First-principles data

Q: What does rev-vdW-DF2 give for the band of the symmetric Mo-Cl stretch of Cl bonded to Mo (one mode per cell) at the reacting site before the step O-MoCl4* + H2O → O-MoCl3(OH)* + HCl (earlier: MoCl5 binds at O-H and loses Cl as HCl) on α-cristobalite SiO₂(101) surface with 4.9 single silanol groups per nm² (1.6 nm² surface cell)?
A: The mean length of the stretching bonds is 2.259 Å.

Task: estimate the DFT (PBEsol) result for the band of the Si-N stretch of N bonded to two C and Si (mixed with the motion of the slab's own bonds; symmetric N-C stretch of CH3 bonded to N; one mode per cell) at the reacting site after the step SiMe3(NMe2) → SiMe3* + NMe2* on bare p(2x2) Si(100) slab with buckled Si–Si dimers (1.2 nm² surface cell) (remark: the product may have lower forms).
Answer: mean length of the stretching bonds 1.739 Å